Simulation summary

Formula & Space group & Method & Remark & Result \\
\hline
SrLi2Br4 & C2/m, no. 12 & r2SCAN & - & directional harmonic mean hole mass ⟨1/m_h*⟩⁻¹ 1.353 m₀ \\
Mg2PbSeTe2 & Cm, no. 8 & PBEsol & - & directional harmonic mean hole mass ⟨1/m_h*⟩⁻¹ 0.606 m₀ \\
ordered In0.5Al0.5P0.5Sb0.5 & P2221, no. 17 & PBEsol+D3(BJ)+SOC & doubtful: the gap is so narrow that the bands may be inverted & directional harmonic mean hole mass ⟨1/m_h*⟩⁻¹ 0.122 m₀ \\
Sc2O2Se & P-3m1 & r2SCAN & - & directional harmonic mean hole mass ⟨1/m_h*⟩⁻¹ 0.498 m₀ \\
InBiCa2S5 & Cmc21, no. 36 & PBEsol & - & directional harmonic mean hole mass ⟨1/m_h*⟩⁻¹ 0.624 m₀; modulus of rigidity (Hill average) 22.91 GPa; Young's modulus (Voigt–Reuss–Hill average) 59.77 GPa; ν_H 0.304; aggregate compressional wave velocity V_P 4.211 km s⁻¹ \\
CsAgSi2 & P42/mmc & r2SCAN+D3(BJ) & - & directional harmonic mean hole mass ⟨1/m_h*⟩⁻¹ 0.599 m₀; highest Gamma-point phonon wavenumber of the calculated cell 712.3 cm⁻¹ \\
ordered Mg0.5Zn0.25Cd0.25S & I-4, no. 82 & PBEsol & - & directional harmonic mean hole mass ⟨1/m_h*⟩⁻¹ 0.511 m₀; modulus of rigidity (Hill average) 20.74 GPa; Young's modulus (Voigt–Reuss–Hill average) 56.11 GPa; highest Gamma-point phonon wavenumber of the calculated cell 359.0 cm⁻¹; enthalpy of mixing ΔH_mix from the I-42d end members MgZnS2 and MgCdS2 3.140 meV/atom; ν_H 0.353 \\
SnZnLi2S2Se2 & C2, no. 5 & TASK & doubtful & directional harmonic mean hole mass ⟨1/m_h*⟩⁻¹ 0.694 m₀ \\
BaRa2PbF8 & P4/mmm & r2SCAN & - & directional harmonic mean hole mass ⟨1/m_h*⟩⁻¹ 4.176 m₀; highest Gamma-point phonon wavenumber of the calculated cell 316.8 cm⁻¹; enthalpy of mixing ΔH_mix from the Pm-3m end members BaRa3F8 and BaPb3F8 9.832 meV/atom \\
CaZn3O4 & Amm2 & r2SCAN+D3(BJ) & doubtful & directional harmonic mean hole mass ⟨1/m_h*⟩⁻¹ 0.839 m₀ \\
ordered MgGeP0.5Sb1.5 & C2, no. 5 & PBEsol & - & directional harmonic mean hole mass ⟨1/m_h*⟩⁻¹ 0.117 m₀; modulus of rigidity (Hill average) 19.53 GPa; Young's modulus (Voigt–Reuss–Hill average) 51.56 GPa; highest Gamma-point phonon wavenumber of the calculated cell 348.5 cm⁻¹; ν_H 0.320; aggregate compressional wave velocity V_P 4.138 km s⁻¹ \\
HgRb2Se & Fm-3m, no. 225 & mBEEF & - & directional harmonic mean hole mass ⟨1/m_h*⟩⁻¹ 0.987 m₀ \\